crystal	symmetry	case	method	ionization potential [eV]	measured
Bi2 Sb4 Se6 Te3	C2/m, no. 12	two-dimensional crystal, layer count 2	r2SCAN+D3(BJ)	5.38	-
Li4Cl3Br	C2/m	(010) surface, 9.1 Å film	PBE	6.52	-
ilmenite CdTiO3	R-3	(10-11) surface, 17.4 Å film	PBEsol	6.26	-
B2 Fe1	Pnma, no. 62	(100) slab, 4.8 Å thin film	r2SCAN	5.32	-
wurtzite CdTe	P6_3mc, no. 186	(10-10) slab, 16.2 Å thin film	r2SCAN+rVV10	5.58	CdTe (F-43m): ionisation energy 5.8 eV
Hg1 Te1	F-43m, no. 216	(110) slab, 9.4 Å thin film	HSE06	5.41	Hg1 Te1 (F-43m): ionisation energy 5.5 eV (photoelectric threshold)
Cu1 La1 O1 S1	P4/nmm, no. 129	(100) slab, 4.0 Å thin film	RPBE	4.13	-
InS	-	sheet	HSE06@PBE	6.93	-